α-Al2O3 (R-3c), interstitial Ru atom, charge-state-specific ground-state geometry / DD-r2SCAN (remark: not checked against measurements) / lowest principal value of the defect elastic dipole, q = +2, Fermi energy at the valence-band maximum (expansion positive) 17.0 eV / middle eigenvalue of the elastic dipole tensor, charge state +2, EF at the valence band maximum (positive for lattice expansion) 17.0 eV / largest elastic dipole eigenvalue at charge +2, Fermi energy at the valence-band maximum (positive if the lattice expands) 42.4 eV
AlN, Zn-vacancy pair (Zn_Al–V_N), charge-state-specific ground-state geometry / DD-r2SCAN (remark: not checked against measurements) / lowest principal value of the defect elastic dipole, q = +1, Fermi energy at the valence-band maximum (expansion positive) 3.6 eV / middle eigenvalue of the elastic dipole tensor, charge state +1, EF at the valence band maximum (positive for lattice expansion) 4.8 eV / largest elastic dipole eigenvalue at charge +1, Fermi energy at the valence-band maximum (positive if the lattice expands) 13.2 eV
β-Ga2O3 (C2/m), N on O's site next to a vacancy of Ga, in its lowest form at each charge / DD-r2SCAN (remark: the supercell may bias an open shell's anisotropy; not checked against measurements) / lowest principal value of the defect elastic dipole, q = +3, Fermi energy at the valence-band maximum (expansion positive) -7.8 eV / middle eigenvalue of the elastic dipole tensor, charge state +3, EF at the valence band maximum (positive for lattice expansion) -1.9 eV / largest elastic dipole eigenvalue at charge +3, Fermi energy at the valence-band maximum (positive if the lattice expands) 6.7 eV
bixbyite In2O3 (Ia-3), Ga on In's site next to a vacancy of In, in the lowest form on its migration path / HSE06 (remark: a rival form or path lies close; not checked against measurements) / lowest principal value of the defect elastic dipole, q = -3, Fermi energy at the valence-band maximum (expansion positive) -3.9 eV / middle eigenvalue of the elastic dipole tensor, charge state -3, EF at the valence band maximum (positive for lattice expansion) 0.6 eV / largest elastic dipole eigenvalue at charge -3, Fermi energy at the valence-band maximum (positive if the lattice expands) 1.1 eV
theta-CuAl2 (I4/mcm), Cu-on-Al antisite defect / RPBE (remark: not checked against measurements) / lowest principal value of the force dipole tensor (positive when it dilates the crystal) -4.0 eV / intermediate principal elastic dipole component (sign convention: positive = expansive) -2.2 eV / elastic dipole tensor, max. principal value (> 0 for expansion) -0.2 eV
cassiterite (SnO2), interstitial H atom, charge-state-specific ground-state geometry / r2SCAN (remark: not checked against measurements) / lowest principal value of the defect elastic dipole, q = +1, Fermi energy at the valence-band maximum (expansion positive) -2.8 eV / middle eigenvalue of the elastic dipole tensor, charge state +1, EF at the valence band maximum (positive for lattice expansion) 2.9 eV / largest elastic dipole eigenvalue at charge +1, Fermi energy at the valence-band maximum (positive if the lattice expands) 7.8 eV
rhombohedral LaAlO3 (R-3c), Si on Al's site, in its lowest form at each charge / DD-r2SCAN (remark: rough, as the host's stress is far from linear; not checked against measurements) / lowest principal value of the defect elastic dipole, q = +1, Fermi energy at the valence-band maximum (expansion positive) -6.2 eV / middle eigenvalue of the elastic dipole tensor, charge state +1, EF at the valence band maximum (positive for lattice expansion) -6.2 eV / largest elastic dipole eigenvalue at charge +1, Fermi energy at the valence-band maximum (positive if the lattice expands) -5.3 eV
anatase TiO2 (I41/amd), vacancy of Ti, in its lowest form at each charge / DD-r2SCAN (remark: a doubtful state; the supercell may bias an open shell's anisotropy; not checked against measurements) / lowest eigenvalue of the elastic dipole tensor in charge state 0 (positive for lattice expansion) 6.0 eV / intermediate principal elastic dipole component, charge 0 (sign convention: positive = expansive) 8.1 eV / largest principal value of the elastic dipole tensor in charge state 0 (positive for lattice expansion) 10.2 eV
GaN, interstitial Zr atom, at the global minimum of its migration energy profile / PBEsol (remark: a rival form or path lies close; not checked against measurements) / lowest principal value of the defect elastic dipole, q = +2, Fermi energy at the valence-band maximum (expansion positive) 24.2 eV / middle eigenvalue of the elastic dipole tensor, charge state +2, EF at the valence band maximum (positive for lattice expansion) 32.1 eV / largest elastic dipole eigenvalue at charge +2, Fermi energy at the valence-band maximum (positive if the lattice expands) 33.0 eV
monoclinic HfO2 (P2_1/c), N-Si pair (N_O–Si_Hf), charge-state-specific ground-state geometry / HSE06 (remark: not checked against measurements) / lowest principal value of the defect elastic dipole, q = +3, Fermi energy at the valence-band maximum (expansion positive) -7.4 eV / middle eigenvalue of the elastic dipole tensor, charge state +3, EF at the valence band maximum (positive for lattice expansion) 0.9 eV / largest elastic dipole eigenvalue at charge +3, Fermi energy at the valence-band maximum (positive if the lattice expands) 2.4 eV
InGaZnO4 (P2/m), indium–oxygen divacancy (V_In–V_O), cation-ordered structure, lowest-energy configuration for each charge state / DD-r2SCAN (remark: the supercell may bias an open shell's anisotropy; not checked against measurements) / lowest eigenvalue of the elastic dipole tensor in charge state 0 (positive for lattice expansion) -2.3 eV / intermediate principal elastic dipole component, charge 0 (sign convention: positive = expansive) 4.1 eV / largest principal value of the elastic dipole tensor in charge state 0 (positive for lattice expansion) 8.9 eV
Si, Y at a substitutional site, charge-state-specific ground-state geometry / r2SCAN / lowest eigenvalue of the elastic dipole tensor in charge state 0 (positive for lattice expansion) 4.4 eV / intermediate principal elastic dipole component, charge 0 (sign convention: positive = expansive) 5.7 eV / largest principal value of the elastic dipole tensor in charge state 0 (positive for lattice expansion) 10.6 eV
quartz (SiO2) (P3_221), F-F pair (F_O–F_O), charge-state-specific ground-state geometry / r2SCAN (remark: not checked against measurements) / lowest eigenvalue of the elastic dipole tensor in charge state 0 (positive for lattice expansion) -2.9 eV / intermediate principal elastic dipole component, charge 0 (sign convention: positive = expansive) 0.3 eV / largest principal value of the elastic dipole tensor in charge state 0 (positive for lattice expansion) 9.2 eV
alpha-BeO, oxygen divacancy (V_O–V_O), charge-state-specific ground-state geometry / r2SCAN (remark: not checked against measurements) / lowest principal value of the defect elastic dipole, q = +1, Fermi energy at the valence-band maximum (expansion positive) -3.0 eV / middle eigenvalue of the elastic dipole tensor, charge state +1, EF at the valence band maximum (positive for lattice expansion) -2.1 eV / largest elastic dipole eigenvalue at charge +1, Fermi energy at the valence-band maximum (positive if the lattice expands) 3.8 eV
hcp Co (P63/mmc), vacancy of Co, in the lowest form on its migration path / PBEsol (remark: the same calculation in RPBE missed its lab check) / lowest principal value of the force dipole tensor (positive when it dilates the crystal) -5.2 eV / intermediate principal elastic dipole component (sign convention: positive = expansive) -5.2 eV / elastic dipole tensor, max. principal value (> 0 for expansion) -4.4 eV
GaAs, P-on-Ga substitution, charge-state-specific ground-state geometry / DD-r2SCAN (remark: the same atoms are lower as another defect) / lowest eigenvalue of the elastic dipole tensor in charge state 0 (positive for lattice expansion) -2.8 eV / intermediate principal elastic dipole component, charge 0 (sign convention: positive = expansive) -2.8 eV / largest principal value of the elastic dipole tensor in charge state 0 (positive for lattice expansion) 5.6 eV
alpha-MoSi2 (I4/mmm), Al on Si's site / r2SCAN (remark: not checked against measurements) / lowest principal value of the force dipole tensor (positive when it dilates the crystal) 0.4 eV / intermediate principal elastic dipole component (sign convention: positive = expansive) 0.4 eV / elastic dipole tensor, max. principal value (> 0 for expansion) 8.0 eV
β-Si3N4 (P6_3/m), Nb-on-Si substitution, charge-state-specific ground-state geometry / DD-r2SCAN (remark: not checked against measurements) / lowest principal value of the defect elastic dipole, q = +1, Fermi energy at the valence-band maximum (expansion positive) 10.6 eV / middle eigenvalue of the elastic dipole tensor, charge state +1, EF at the valence band maximum (positive for lattice expansion) 16.3 eV / largest elastic dipole eigenvalue at charge +1, Fermi energy at the valence-band maximum (positive if the lattice expands) 18.7 eV
c-BN, interstitial Zr atom, at the global minimum of its migration energy profile / HSE06 (remark: not checked against measurements) / lowest principal value of the defect elastic dipole, q = +2, Fermi energy at the valence-band maximum (expansion positive) 50.3 eV / middle eigenvalue of the elastic dipole tensor, charge state +2, EF at the valence band maximum (positive for lattice expansion) 62.2 eV / largest elastic dipole eigenvalue at charge +2, Fermi energy at the valence-band maximum (positive if the lattice expands) 90.0 eV
MgO, magnesium–oxygen divacancy (V_Mg–V_O), charge-state-specific ground-state geometry / DD-r2SCAN (remark: not checked against measurements) / lowest eigenvalue of the elastic dipole tensor in charge state 0 (positive for lattice expansion) 0.5 eV / intermediate principal elastic dipole component, charge 0 (sign convention: positive = expansive) 6.3 eV / largest principal value of the elastic dipole tensor in charge state 0 (positive for lattice expansion) 6.3 eV
4H-SiC, interstitial Fe atom, charge-state-specific ground-state geometry / DD-r2SCAN (remark: not checked against measurements) / lowest principal value of the defect elastic dipole, q = +1, Fermi energy at the valence-band maximum (expansion positive) 8.8 eV / middle eigenvalue of the elastic dipole tensor, charge state +1, EF at the valence band maximum (positive for lattice expansion) 16.3 eV / largest elastic dipole eigenvalue at charge +1, Fermi energy at the valence-band maximum (positive if the lattice expands) 16.3 eV
HfSiO4 (I41/amd), interstitial La, in the lowest form on its migration path / PBEsol (remark: not checked against measurements) / lowest principal value of the defect elastic dipole, q = +3, Fermi energy at the valence-band maximum (expansion positive) 26.1 eV / middle eigenvalue of the elastic dipole tensor, charge state +3, EF at the valence band maximum (positive for lattice expansion) 27.6 eV / largest elastic dipole eigenvalue at charge +3, Fermi energy at the valence-band maximum (positive if the lattice expands) 45.5 eV
ZnO, N-on-O substitution, charge-state-specific ground-state geometry / r2SCAN (remark: not checked against measurements) / lowest principal value of the defect elastic dipole, q = -1, Fermi energy at the valence-band maximum (expansion positive) -0.2 eV / middle eigenvalue of the elastic dipole tensor, charge state -1, EF at the valence band maximum (positive for lattice expansion) -0.2 eV / largest elastic dipole eigenvalue at charge -1, Fermi energy at the valence-band maximum (positive if the lattice expands) 0.7 eV
cubic Sc2O3, F-vacancy pair (F_O–V_O), charge-state-specific ground-state geometry / HSE06 (remark: the supercell may bias an open shell's anisotropy; not checked against measurements) / lowest eigenvalue of the elastic dipole tensor in charge state 0 (positive for lattice expansion) 0.8 eV / intermediate principal elastic dipole component, charge 0 (sign convention: positive = expansive) 2.8 eV / largest principal value of the elastic dipole tensor in charge state 0 (positive for lattice expansion) 5.5 eV